First-principles data

Formula  Space group  System  Functional  Remark  Result
Zr3TaSe8  -  P_Se (site 4 of 4) in a sheet, 6.25% P substitution  HSE03  -  work function 5.10 eV
FePt5  No. 189  (10-10) face, 12.4 Å thick film  PBEsol  -  work function 5.34 eV
Ga4Al4P7As  No. 1  neutral Al_Ga (site 2 of 4), calculated in a cell of 32 atoms  N12-SX  -  calculated largest eigenvalue gap in the neighborhood of the Fermi level 2.312 eV; calculated gap between the highest occupied and lowest unoccupied levels 2.312 eV
La9In3N2  No. 164  neutral La_i, calculated in a cell of 28 atoms  PBEsol  -  near-Fermi-level density of states (DOS, window half-width ≈ 0.4 eV) 0.921 states/eV per atom
Ta4Ir5  No. 139  -  HSE06  -  near-Fermi-level density of states (DOS, window half-width ≈ 0.4 eV) 0.477 states/eV per atom
RuIr3  No. 166  (11-20) face, 4.0 Å thick film  LDA  -  calculated E_gap 0.00 eV
WCr8  No. 139  (110) face, 18.2 Å thick film  r2SCAN+rVV10  -  work function 4.90 eV
TaNi5  No. 216  neutral Ni_Ta, Ni-rich limit, 24-atom supercell  TM  doubtful: it includes the strain energy of another functional's geometry  formation energy 1.99 eV
CaYS2  No. 194  Sr_Ca, on 1 of 8 sublattice sites  HSE06  -  near-Fermi-level density of states (DOS, window half-width ≈ 0.4 eV) 0.302 states/eV per atom
CaYSeS  No. 160  (11-20) face, 7.9 Å thick film  r2SCAN+rVV10  -  work function 2.48 eV
Li2Mn2TiSe6  P-31m  -  MACE-MPA-0 (machine-learned potential)  -  compression modulus 42 GPa
Sn2GeSiO8  No. 10  neutral V_Ge, 48-atom simulation cell, with respect to the elemental phases  r2SCAN  doubtful: it includes the strain energy of another functional's geometry  formation energy 12.44 eV
HfPtAl  P-62m  -  MS2  -  E_f -1.04 eV atom⁻¹
Ba4SeSTe2  No. 25  -  r2SCAN  doubtful  me* 0.41 m0
LaF2I  No. 166  neutral V_I, 32-atom simulation cell, with respect to the elemental phases  LDA  doubtful: it includes the strain energy of another functional's geometry  formation energy 4.09 eV
Ca4PdAu2Ag  No. 166  (11-20) face, 10.1 Å thick film  HSE06  doubtful: it includes the strain energy of another functional's geometry  surface energy 0.58 J/m2
Ta2Co6B  Fm-3m  C substituting for B, 1 in 4  r2SCAN+rVV10  -  substitution energy 0.72 eV
Cu2SiTe3  No. 43  -  PBEsol  -  Hill shear modulus 25.29 GPa; Hill-averaged Young's modulus 66.58 GPa; VRH Poisson's ratio 0.316; polycrystalline longitudinal sound velocity 4.013 km/s; polycrystalline shear wave velocity 2.080 km/s; Debye temperature from elastic wave velocities 235.6 K
Sc4HfAl2  No. 166  (0001) face, 14.5 Å thick film  optB88-vdW  -  near-Fermi-level density of states (DOS, window half-width ≈ 0.2 eV) 1.301 states/eV per atom
CaZn3Ga  No. 107  Sn_Ga, on 1 of 5 sublattice sites  PBEsol  -  near-Fermi-level density of states (DOS, window half-width ≈ 0.4 eV) 0.387 states/eV per atom
Nb3VMo2Si4  Amm2  -  r2SCAN  -  calculated E_gap 0.00 eV
C15 NbCr2  Fd-3m  Ru substituting for Cr, 1 in 16  OFR2  -  near-Fermi-level density of states (DOS, window half-width ≈ 0.4 eV) 1.169 states/eV per atom
Mo3RuCo2Si3  P3m1  (11-20) surface, 3.9 Å film  PBEsol  -  work function 4.51 eV
Sc4ZrN5  No. 71  (010) face, 4.5 Å thick film  HSE06  -  near-Fermi-level density of states (DOS, window half-width ≈ 0.2 eV) 0.311 states/eV per atom
ZrWO4  No. 141  neutral Zr_W, 24-atom simulation cell, with respect to the elemental phases  r2SCAN  -  formation energy -6.37 eV
Sr3V2O8  R-3m  Ni substituting for V, 1 in 4  r2SCAN  doubtful: the cell's symmetry or starting geometry may have kept it from a lower structure  doped-site bond distance d_avg, averaged over the 4 nearest neighbours 1.750 angstrom
Ag2CuAl2  No. 44  (010) face, 3.8 Å thick film  LDA  -  work function 4.36 eV
GeSi13  Cm  -  GFN1-xTB (tight binding)  -  calculated largest eigenvalue gap in the neighborhood of the Fermi level 0.530 eV; calculated gap between the highest occupied and lowest unoccupied levels 0.530 eV
CaNi3CuB  P6/mmm  Zn substituting for Cu, 1 in 6  PBEsol  -  near-Fermi-level density of states (DOS, window half-width ≈ 0.4 eV) 0.380 states/eV per atom
Y4Al2O  No. 139  (100) face, 4.5 Å thick film  r2SCAN  -  average nearest-neighbor distance 2.607 angstrom; film thickness measured between the outermost atomic centers 2.941 angstrom; smallest interatomic separation 2.291 angstrom
Pt3Ni4  No. 160  -  PET-OMat-S (machine-learned potential)  -  E_f 0.00 eV atom⁻¹
Ti3NbC2N2  No. 160  -  r2SCAN+rVV10  -  near-Fermi-level density of states (DOS, window half-width ≈ 0.2 eV) 0.358 states/eV per atom